Simulation summary

| compound | symmetry | case | functional | lattice thermal conductivity (κ$_{xx}$ + κ$_{yy}$ + κ$_{zz}$)/3 at 300 K [W/(m·K)] | in-plane (⊥ c) lattice thermal conductivity at 300 K [W/(m·K)] | κ$_{l}$,avg (300 K, no isotope scattering) [W/(m·K)] |
|---|---|---|---|---|---|---|
| MgZn2S2Se | I-4m2 | +1.5% shear strain between [110] and [001] | DFT-r2SCAN | 11.92 | 13.07 | 12.32 |